DFT results

At the r2SCAN+rVV10 level, the (103) surface of SrPd2Sb2 [P4/nmm] shows a surface energy of 0.9 J/m². According to r2SCAN, a (101) slab of orthorhombic Sc2SbS [Pnma] has a work function φ of 3.7 eV. According to r2SCAN, a (01-12) slab of trigonal In2Te (indium telluride) [P-3m1] has a surface energy of 0.3 J/m². According to r2SCAN, the v_O (q = 0) defect in monoclinic Pb2MgB2O6 [C2/c] has a net moment change per monovacancy (ΔM_vac) of 0.00 Bohr magnetons.